r²SCAN predicts that W(F) Σ3 (111)/[1$\bar{1}$0] symmetric tilt grain boundary, bcc W host with F at the boundary (solute coverage of one atom per 0.70 nm²) (remark: not checked against measurements) has a FS segregation energy with the solute in its most stable site on either fracture surface, substitutional site in bulk W as zero (negative = bound) of -6.81 eV.